DFT results

Task: estimate the PBEsol result for rhombohedral Na2TiMoO6 [R3] (+3% biaxial strain parallel to (0001)) (remark: doubtful).
Answer: conduction-band effective mass 1.35 m_e

Task: estimate the GLLB-SC result for rhombohedral CdZnTeSe [R3m] ([1-100]–[0001] shear strain: +3.6%).
Answer: conduction-band effective mass 0.10 m_e

Q: What does r2SCAN give for rhombohedral MgZnSi2O6 [R3]?
A: The conduction-band effective mass is 0.40 m_e.

Task: estimate the PBEsol result for monoclinic CdMg3O4 [Cm].
Answer: conduction-band effective mass 0.29 m_e

Task: estimate the PBEsol result for SnSi5C6 [C2] (at 10 GPa).
Answer: conduction-band effective mass 0.29 m_e

Task: estimate the RPBE result for YNbO4 [P-4m2] (remark: doubtful).
Answer: conduction-band effective mass 0.60 m_e

Q: What does r2SCAN give for Ge2SiN4 [Cc] (+1.12% shear strain between [010] and [001])?
A: The conduction-band effective mass is 0.30 m_e.

Q: What does r2SCAN give for Pb4SSe2Te [P3m1] (remark: doubtful)?
A: The conduction-band effective mass is 0.26 m_e.

Q: What does r2SCAN give for monoclinic ZnCdAl4Se8 [C2]?
A: The conduction-band effective mass is 0.21 m_e.

Task: estimate the PBE result for cubic Na3CuCl4 [P-43m].
Answer: conduction-band effective mass 0.43 m_e

Q: What does PBEsol give for an ultrathin sheet of AgNbCl6?
A: The conduction-band effective mass is 1.71 m_e.

Q: What does PBE+rVV10L give for a sheet of Bi2Te2Se (-0.75% biaxial strain in its plane)?
A: The conduction-band effective mass is 0.09 m_e.